With r2SCAN+rVV10 and r2SCAN, we obtain for MgHg2Se3 (Imm2, No. 44) (remark: signs depend on the cell's orientation) a piezoelectric strain coefficient (d15) of -15.4 pC/N, a piezoelectric strain coefficient (d24) of 15.4 pC/N, a piezoelectric strain coefficient (d31) of -10.8 pC/N, a piezoelectric strain coefficient (d32) of 5.6 pC/N and a piezoelectric strain coefficient (d33) of 5.4 pC/N.

With r2SCAN+U and HSE06, we obtain for MgFe(SeO4)2 (I-4m2, No. 119) (remark: signs depend on the cell's orientation) a piezoelectric strain coefficient (d15) of -8.5 pC/N and a piezoelectric strain coefficient (d31) of -0.7 pC/N.

Calculations on MgSc2HfS6 (R3, No. 146) with r2SCAN (remark: signs depend on the cell's orientation) yield a piezoelectric strain coefficient (d11) of -0.8 pC/N, a piezoelectric strain coefficient (d14) of 3.7 pC/N, a piezoelectric strain coefficient (d15) of -4.2 pC/N, a piezoelectric strain coefficient (d22) of -1.0 pC/N, a piezoelectric strain coefficient (d31) of -1.1 pC/N and a piezoelectric strain coefficient (d33) of -0.5 pC/N.

With r2SCAN+U and HSE06, we obtain for CrTiO3 (P1, No. 1) (remark: signs depend on the cell's orientation) a piezoelectric strain coefficient (d21) of -1.2 pC/N, a piezoelectric strain coefficient (d22) of -1.1 pC/N, a piezoelectric strain coefficient (d23) of 1.6 pC/N, a piezoelectric strain coefficient (d24) of 1.4 pC/N, a piezoelectric strain coefficient (d25) of -4.6 pC/N and a piezoelectric strain coefficient (d26) of -0.9 pC/N.